Simulation summary

At the GGA-PBEsol level, the (10-10) surface of NaSrAs in P-62m (13.5 Å film) shows a mean nearest-neighbour distance of 2.995 Å, a z_max − z_min of the slab's atomic positions of 12.10 Å and a shortest interatomic distance of 2.876 Å. At the GGA-PBEsol level, the (11-20) surface plane of C2SiZr in P3m1, #156 (4.9 Å thick layer) shows a mean nearest-neighbour distance of 1.944 Å, a z_max − z_min of the slab's atomic positions of 3.636 Å and a shortest interatomic distance of 1.785 Å. At the GGA-PBE level, the (100) surface plane of GeSiTaTi in Pmmn, #59 (7.2 Å thick layer) shows a mean nearest-neighbour distance of 2.556 Å, a z_max − z_min of the slab's atomic positions of 5.905 Å and a shortest interatomic distance of 2.439 Å. According to GGA-PBE, the (100) surface plane of N5Sc4Y in C2/m, #12 (4.7 Å thick layer) has a mean nearest-neighbour distance of 2.031 Å, a z_max − z_min of the slab's atomic positions of 3.253 Å and a shortest interatomic distance of 1.991 Å. At the GGA-PBE level, the (11-20) surface plane of Cd3S2Se in P3m1, #156 (8.5 Å thick layer) shows a mean nearest-neighbour distance of 2.525 Å, a z_max − z_min of the slab's atomic positions of 7.052 Å and a shortest interatomic distance of 2.484 Å. At the GGA-PBEsol level, the (010) surface of Si2GeC in Cm (5.2 Å film) shows a mean nearest-neighbour distance of 2.011 Å, a z_max − z_min of the slab's atomic positions of 4.691 Å and a shortest interatomic distance of 1.805 Å. According to GGA-PBE, the (110) surface of chalcopyrite CuInSe2 in I-42d (6.2 Å film) has a mean nearest-neighbour distance of 2.440 Å, a z_max − z_min of the slab's atomic positions of 4.588 Å and a shortest interatomic distance of 2.364 Å. According to GGA-PBE, the (100) surface plane of Ga3S4Sb in I4/mmm, #139 (8.2 Å thick layer) has a mean nearest-neighbour distance of 2.552 Å, a z_max − z_min of the slab's atomic positions of 5.475 Å and a shortest interatomic distance of 2.387 Å. According to GGA-PBEsol, the (100) surface of IrO2 in P42/mnm (13.5 Å film) has a mean nearest-neighbour distance of 1.952 Å, a z_max − z_min of the slab's atomic positions of 13.12 Å and a shortest interatomic distance of 1.942 Å. According to rev-vdW-DF2, a sheet of GeS in R3m (3 layers) has a mean nearest-neighbour distance of 2.426 Å, a vertical height h between the lowest and highest atoms of 10.66 Å and an average interlayer spacing of 4.649 Å. At the GGA-PBEsol level, the (101) surface plane of BiO2Y2 in I4/mmm, #139 (3.7 Å thick layer) shows a mean nearest-neighbour distance of 2.329 Å, a z_max − z_min of the slab's atomic positions of 2.047 Å and a shortest interatomic distance of 2.118 Å. According to GGA-PBE, the (010) surface plane of NbW2 in Fmmm, #69 (6.8 Å thick layer) has a mean nearest-neighbour distance of 2.742 Å, a z_max − z_min of the slab's atomic positions of 4.650 Å and a shortest interatomic distance of 2.699 Å.